DFT results

Pb3SnFe2 [#42]
functional: PBEsol
calculated band gap: 0.00 eV